Computed values

Calculations on Ca2ZrPt3Si4 (P-4m2) with r2SCAN yield an Im ε_inter at ħω = 0.5 eV of 63, an Im ε_inter at ħω = 0.75 eV of 45, an Im ε_inter at ħω = 1 eV of 25, an Im ε_inter at ħω = 1.25 eV of 22, an Im ε_inter at ħω = 1.5 eV of 17 and an Im ε_inter at ħω = 2 eV of 19.